| compound | space group | system | functional | remark | result |
|---|---|---|---|---|---|
| glassy La2Hf2O7 | - | reaction La-O + H2O → La-OH + H-O of one molecule with one La-O bond, at one 2.5 Å bond picked for a low product, with the attacked La bonded to 7 O, and the leaving O to 2 Hf and 1 La at angles of 105° and 108° to the bond, at the transition state | r2SCAN+rVV10 | a learned potential made the glass; other bonds change too; the attacked bond doesn't fully break | net Bader charge of the lanthanum atom under attack 2.16 e; atoms-in-molecules (AIM) net charge of the leaving oxygen -1.35 e; net Bader charge on the reacting molecule's O -1.31 e; Bader charge on the transferred H atom 0.64 e |
| InAlP2:Si (space group P-4m2) with Si substituting 1.56% of P, [Si_P] = 3.4×10²⁰ cm⁻³ | - | atomically ordered alloy, neutral dopants on a regular lattice, r2SCAN cell of the dopant-free crystal, SOC off | LAK on r2SCAN geometries | not checked against measurements; one dopant per cell can't show mixed charge states | host-band free-carrier density normalised to the dopant density 0.00 |
| bimolecular gas-phase abstraction step F + In(CH3)3 → In(CH2)(CH3)2 + HF | - | - | transition-state theory with Eckart tunneling on CCSD(T)//ωB97X-D3(BJ) | this method's rates of abstraction were about tenfold off measurements; in ωB97M-V at 300 °C it's limited by collisions, so only an upper bound; overstated, as the saddle lies below the reactants; the pair may be trapped as a complex; its basis overbinds saddles with such heavy atoms, so the barrier is probably too low | common logarithm of the high-pressure limiting rate coefficient in cm³ molecule⁻¹ s⁻¹ at 100 °C -9.3; common logarithm of the high-pressure limiting rate coefficient in cm³ molecule⁻¹ s⁻¹ at 200 °C -9.2; common logarithm of the high-pressure limiting rate coefficient in cm³ molecule⁻¹ s⁻¹ at 300 °C -9.2; common logarithm of the high-pressure limiting rate coefficient in cm³ molecule⁻¹ s⁻¹ at 400 °C -9.1 |
| diffusion of the pair of substitutional Zn and a vacancy on Ni sites in bulk CsCl-type NiAl | - | - | DFT (PBEsol) | not checked against measurements | migration energy 2.68 eV |
| amorphous oxide of In and Zn in the atomic ratio 2:1 | - | In atom (bonded to 5 O at 2.03 to 2.64 Å), non-defective cell, melt-quench realization 6 | r2SCAN meta-GGA | such values missed their lab check, which had only other elements; a learned potential made the glass | indium-115 quadrupolar coupling C_Q -138 MHz; EFG asymmetry parameter η 0.87 |
| initially bare Si(100), with buckled dimers (p(2×2)), then modified (added HBr: 5.1 per nm²) | - | recoil ejection of H from the surface, kick along the outward normal to the H atom, which has 1 H-Si bond to the surface and lies 1.07 Å below the highest atom, 1.18 nm² cell at 0 K, one trajectory after a recoil of 3.932 eV | r2SCAN molecular dynamics | - | vertical rise Δz of H at 2.04 fs 0.53 Å; vertical rise Δz of H at 4.53 fs 1.05 Å; vertical rise Δz of H at 8.01 fs 1.52 Å; vertical rise Δz of H at 14.46 fs 2.01 Å; vertical rise Δz of H at 54.9 fs 2.51 Å; vertical rise Δz of H at 72.96 fs 3.03 Å |
| TaN | P-62m | silver at the tantalum position, most stable of the symmetry-inequivalent sites | optB86b-vdW on r2SCAN geometries | not checked against measurements; may not be converged with the cell's size | defect formation energy of dissolved Ag, chemical potentials fixed by bulk Ag and bulk Ta 4.45 eV |
| otherwise H-covered 4H-SiC(11-20) | - | reaction SiH2(g) + CH3* → CH2(SiH3)* (insertion in a surface bond) at a surface Si atom, a neighbouring C bears H, 1.07 nm² cell | rev-vdW-DF2//r2SCAN+rVV10 | not checked against measurements | binding energy of the reactant to the surface (negative if bound) -0.43 eV; reaction energy relative to the separated reactants -2.51 eV |
| bare Mo(110) | - | band of the torsion of CH3 bonded to three Mo (one mode per cell) at the reacting site after the step OMe* → O* + CH3* (earlier: OMe is adsorbed alone), 1.1 nm² cell | rev-vdW-DF2 | such values missed their lab check in r2SCAN+rVV10; the product may have lower forms | harmonic frequency ω 417 cm-1 |
| glassy Hf2Si2O5N2 | - | reaction Si-O + NH3 → Si-NH2 + H-O of one molecule with one Si-O bond, at one 1.6 Å bond picked as typical, with the attacked Si bonded to 2 O and 2 N, and the leaving O to 1 Si and 2 Hf at angles of 94° and 154° to the bond, before the molecule comes | r2SCAN+rVV10 | a learned potential made the glass | net Bader charge of the silicon atom under attack 3.17 e; atoms-in-molecules (AIM) net charge of the leaving oxygen -1.51 e |
| polar orthorhombic (Pca21) ZrO2 with Ti on 12.5% of the cation sites | - | (001) epitaxial film, -2% biaxial strain, alloy modeled by one Zr28Ti4O64 SQS | r2SCAN+rVV10 | - | Bader charge of Zr (average) 2.69 e |
| amorphous oxide of In and Ga in the atomic ratio 1:2 | - | O atom (bonded to 1 In and 2 Ga; 3.47 Å from the defect) at interstitial H (charge -1; as H on metal; nearest metals Ga at 1.7 Å, In at 1.9 Å, Ga at 3.1 Å, Ga at 3.2 Å and In at 3.2 Å) | r2SCAN meta-GGA | such values missed their lab check; a learned potential made the glass; usually not the lowest form at this charge; includes a lasting rearrangement of the glass | ¹⁷O quadrupole coupling constant (C_Q) 3.57 MHz; EFG asymmetry parameter η 0.28 |
| non-crystalline SiO2 carrying 4.1 OH per nm² of surface | - | Cl atom (in ClOV; bonded to V) of the adsorbed product of the step O-H* + O-VOCl2* → (O)2VOCl* + HCl (earlier: VOCl3 binds at O-H and loses Cl as HCl), adsorbate coverage of 0.69 per nm² | r2SCAN ΔSCF on r2SCAN+rVV10 geometries | its lab check passed, but had no case like this; one small patch, and a learned potential made the glass; the surface is metastable, as it has a lower form; the product may have lower forms | BE(Cl 2p3/2) relative to E_vac of the surface prior to adsorption (single-line experimental calibration) 205.53 eV |
| H-covered Ge(111) with one adatom bound to each topmost Ge | - | etch step (*Ge)3Ge(CH3) + H2O(g) → (*Ge)2Ge(CH3)(OH) + *GeH (H2O breaking the Ge-Ge back bond), 1.25 nm² slab model | r2SCAN+rVV10 | - | ZPE correction to E_a (adsorbed state → TS) -0.06 eV; zero-point vibrational energy (ZPVE) contribution to the transition state energy relative to isolated reactants -0.04 eV; change in zero-point energy upon adsorption, before reaction 0.02 eV; ΔZPE_rxn (separated reactants → product) 0.01 eV |
| amorphous In-Ga-Zn-O (In:Ga:Zn = 4:1:1) | - | In atom (bonded to 5 O; 3.70 Å from the defect) at an O vacancy holding two H (charge 0; as two H on metals; the missing O was bonded to 3 In; nearest metals In at 2.1 Å, In at 2.2 Å, In at 2.2 Å, In at 3.0 Å and In at 3.4 Å) | HSE06 on r2SCAN geometries | such values missed their lab check, which had only other elements; a learned potential made the glass | indium-115 quadrupolar coupling C_Q 271 MHz |
| the gas-phase dissociative ionization e⁻ + BMe2(acac) → BMe2⁺ + acac + 2 e⁻ | - | acac: acetylacetonato | PBE0-D3(BJ)//ωB97X-D3(BJ) | not checked against measurements | thermodynamic energy threshold E_thr at 0 K 11.56 eV |
| antiferrodistortive TiSrO3 | - | nickel at the titanium position, charge -1, spin 1/2, about C1 symmetry, nucleus: Ni with 6 O at 1.90 to 2.06 Å, part of the defect and with the most spin | DD-PBE0 on HSE06 geometries | transition-metal guests' couplings missed their lab check; much of the isotropic part may be the PAW potential's error; some of the distortion may be the host's own; the orbital term is left out, and may be large | ⁶¹Ni isotropic hyperfine coupling constant a_iso 49.9 MHz |
| F_i in a-HfO2/a-SiO2 between (001)-oriented TiN electrodes with an O excess of 1.7 nm⁻² | - | 2.6 Å inside the electrode from interface 1 (with the amorphous HfO2), 8.6×10¹³ per cm² | r2SCAN meta-GGA | one site in one model; another form of the defect shifts it differently; only its sign was checked against measurements | shift in electron barrier height (positive if the EWF increases) 0.00 eV |
| N on O's site with added F near the interface of amorphous SiO2 on amorphous InGaZnO4 | - | 1.3 Å into the amorphous InGaZnO4 from interface 1 | r2SCAN meta-GGA | one site in one model; its depth differs with its charge; not checked against measurements | binding energy with respect to atomic F (positive = exothermic binding), q = -1 → -1 3.45 eV; energy released on binding a free F atom, with the Fermi level at the conduction-band minimum of amorphous InGaZnO4 3.45 eV |
| alpha-Al2O3 | R-3c | Ca on Al's site next to N on O's site, charge 0, atom: N with 1 O at 1.60 Å, 3 Al at 1.87 to 1.93 Å and 1 Ca at 2.21 Å, part of the defect | r2SCAN meta-GGA | - | QTAIM atomic charge of N in the ground state -1.32 e |
| WSi2 | I4/mmm | tungsten–silicon divacancy | r2SCAN meta-GGA | not checked against measurements; a lower path may exist; uses lower magnetic states in which it wasn't relaxed | activation volume of migration along the c axis 1.7 Å³; unstable-mode frequency (magnitude) at the saddle point for diffusion along [001] 4.4 THz |
| Al3InAs4 | P-43m | palladium at the indium position, chemically ordered alloy | HSE06 hybrid DFT | - | nearest-neighbour Pd–As distance, charge state -2 2.47 Å; off-centre displacement of the Pd atom at charge -2 0.01 Å; nearest-neighbour Pd–As distance, charge state -3 2.45 Å; off-centre displacement of the Pd atom at charge -3 0.01 Å |
| CO2* → CO* + O* step on an Ir(211) surface pre-dosed with 9.1 CO per nm² | - | lateral cell area: 1.09 nm² | RPBE//rev-vdW-DF2 | the reactant is unbound in this method, so this means little | activation energy from the adsorbed reactant 1.91 eV |
| monoclinic HfO2 | P21/c | tin–yttrium complex (Sn_Hf–Y_Hf), charge 0, spin 1/2, about C1 symmetry, nucleus: O with 3 Hf at 2.05 to 2.13 Å, 2.74 Å from the atom with the most spin | PBEsol on HSE06 geometries | the sign means little, as η is near 1 | electric quadrupole interaction constant eQV_zz/h of O-17 -0.41 MHz |